Simulation summary

Within optB88-vdW//rev-vdW-DF2, the reaction Ru(cymene)(chd)* → Ru(cyclo[CH2CHCHCHCHCH])(cymene)* + H* on Ru(10-15) precovered with 0.6 cymene per nm² (1.69 nm² cell, chd: 1,3-cyclohexadiene, cymene: p-cymene) (remark: the same calculation in rev-vdW-DF2 missed its lab check on clean surfaces' barriers; the barrier may be far too high, as the path may not begin at the reactant's lowest pose; the layer rearranges into a higher form than its reference, and a lower one may exist; the search may have missed a lower arrangement of the layer) is found to have an energy of the transition state relative to the gas-phase reactant of -4.38 eV and an energy of the transition state less that on the clean surface, both relative to the gas of 0.97 eV.
Within optB88-vdW//rev-vdW-DF2, the reaction MoH2Cp2* → MoH2(cyclo[CCHCHCHCH])(Cp)* + H* on Mo(321) precovered with 10.8 H per nm² (1.67 nm² cell) (remark: the same calculation in rev-vdW-DF2 missed its lab check on clean surfaces' barriers) is found to have an energy of the transition state relative to the gas-phase reactant of -2.21 eV and an energy of the transition state less that on the clean surface, both relative to the gas of 1.53 eV.
Within rev-vdW-DF2, the dissociation of adsorbed N2H4 into 2 adsorbed NH2 on Rh(211) with 9.4 preadsorbed NH per nm² (1.07 nm² cell) (remark: this method missed its lab check on clean surfaces' barriers; the barrier may be too high, as the path starts above the reactants' lowest state; the layer rearranges into a higher form than its reference, and a lower one may exist; any barrier to entering the layer is left out) is found to have an energy of the transition state relative to the gas-phase reactant of 0.14 eV.
Within RPBE//rev-vdW-DF2, the reaction Ir(CH2CHCHCH2)(Cp)* → Ir(Cp)* + CH2CHCHCH2* on Ir(211) precovered with 7.7 NH per nm² (1.82 nm² cell) (remark: the barrier may be too high, as the path starts above the reactants' lowest state; any barrier to entering the layer is left out) is found to have an energy of the transition state relative to the gas-phase reactant of 1.04 eV.